Simulation summary

## ordered Cd0.5Hg0.5S0.5Se0.5 in P3m1, no. 156, neutral Li_i center, 36 atoms per supercell, pure elements as reference
PET-OMat-S (machine-learned potential) results
formation energy: -1.17 eV

## Be3ZnO4 (010) surface in Amm2, no. 38, 17.0 Å slab
MACE-MPA-0 (machine-learned potential) results
surface energy: 1.18 J/m²

## Ag (111) surface, 4.8 Å slab
RPBE results
density of states within about 0.2 eV of the Fermi level: 0.300 states/eV per atom

## ordered BeAl1.5Ga0.5O4 in Pm, no. 6, neutral V_O center (site 6 of 8), 42 atoms per supercell, pure elements as reference
PW91 results
remark: doubtful: it includes the strain energy of another functional's geometry
formation energy: 6.70 eV

## HfSn2Se6 in C2/m, no. 12, freestanding sheet, 1L
PBE+D3(BJ) results
ionization energy: 5.82 eV

## Y2SSe2 in P-6m2, no. 187
PBE results
lowest optical phonon at the zone centre (negative if imaginary): -40.32 cm⁻¹

## MgCuO2 in Pmn21, (100) surface, 5.0 Å film
SevenNet-0 (machine-learned potential) results
surface energy: 0.95 J/m²

## ordered Ta0.25Nb0.75O2 (010) surface in Cmmm, no. 65, 3.5 Å slab
RPBE results
density of states within about 0.2 eV of the Fermi level: 0.574 states/eV per atom

## BaAlSi (11-20) surface in P-6m2, no. 187, 8.6 Å slab
PBEsol results
work function: 3.35 eV

## rock salt CsCl (001) surface, 7.1 Å slab
HSE06 results
ionization energy: 6.71 eV
measured: CsCl (Pm-3m): ionisation energy = 7.71 eV (photoelectric threshold)

## GaAl5P4Sb2 in P1, no. 1
LDA results
calculated gap between filled and empty levels: 0.191 eV

## MgAl4 (001) surface in C2/m, no. 12, 12.5 Å slab
MEAM (force field) results
surface energy: 0.80 J/m²

## ordered Hf0.25Zr0.75O2 in P-42m, no. 111
PBEsol results
lattice constant a: 5.063 Å
lattice constant c: 5.169 Å

## InSc2N3 in P3m1, (11-20) surface, 3.4 Å film
PBE results
calculated band gap: 1.65 eV

## ordered Mg0.5Cd0.5Sn0.5Ge0.5O3 in R3, no. 146
PBE+D3(BJ) results
hole mass (harmonic mean over directions): 2.034 m_e

## WC-type MoP (11-20) surface, 8.1 Å slab
PBE results
mean distance to the nearest neighbour: 2.423 Å
distance between the film's outermost nuclei: 6.751 Å
shortest distance between two atoms: 2.390 Å

## ordered Hf0.5Zr0.5S2, freestanding sheet
PBE results
electron affinity: 5.24 eV

## WMn (010) surface in Cmm2, no. 35, 6.4 Å slab
PBEsol results
magnetic moment: 0.61 μB per atom

## Pb2SnTiO6 in P4mm, no. 99, Ta_Sn center, substitution level 1/4
PBEsol results
lattice constant a: 5.622 Å
lattice constant c: 4.180 Å
mean distance from the doped site to its 6 nearest neighbours: 2.005 Å
change in volume per atom: 0.372 %

## CoNiSi4 (11-20) surface in R-3m, no. 166, 7.5 Å slab
PBEsol results
work function: 5.03 eV

## B2 CoAl in Pm-3m
PBEsol results
density of states within about 0.2 eV of the Fermi level: 0.407 states/eV per atom

## RuAuGe2 in Pmn21
PBEsol results
volume: 16.2 Å³ per atom

## Ru3Ga in I4/mmm, no. 139
rev-vdW-DF2 results
density of states within about 0.2 eV of the Fermi level: 1.162 states/eV per atom
mean Fermi velocity: 3.547 10⁵ m/s

## ordered InBr0.75Cl0.25, freestanding sheet
rSCAN results
ionization energy: 4.99 eV